NaMn(CO<sub>3</sub>)<sub>2</sub> (space group P-1) was studied in HSE06, where its calculated least direct gap equals 3.05 eV.
Within r2SCAN, SrNi<sub>2</sub>Sn (space group P6<sub>3</sub>/mmc) is found to have an interband ε2 (3 eV) of 6.0 and an interband ε2 (5 eV) of 4.3.
Within r2SCAN, Gd2Si2O7 (space group P21/c) is found to have a bulk modulus of 113 GPa.
Within r2SCAN, Pt5AgAs (space group P4/mmm) is found to have a mean Bader charge (Pt) of -0.17 e, a mean Bader charge (Ag) of 0.35 e and a mean Bader charge (As) of 0.50 e.
U<sub>3</sub>Tl<sub>2</sub>Po<sub>6</sub> (space group C2/m) was studied in r2SCAN+rVV10, where its calculated band gap with spin-orbit coupling equals 0.00 eV.
Within HSE06, Na2LiBO3 (space group C2) is found to have a calculated least direct gap of 5.53 eV and a calculated band gap with spin-orbit coupling of 5.44 eV.
Within r2SCAN, LaScP (space group P4/nmm) is found to have an interband ε2 (0.5 eV) of 27, an interband ε2 (0.75 eV) of 32, an interband ε2 (1 eV) of 23, an interband ε2 (1.25 eV) of 15, an interband ε2 (1.5 eV) of 14 and an interband ε2 (2 eV) of 11.
Zn<sub>2</sub>GaTe<sub>4</sub> (space group I-42m) was studied in r2SCAN+rVV10, where its states at Fermi level with spin-orbit coupling equals 0.50 per eV per atom.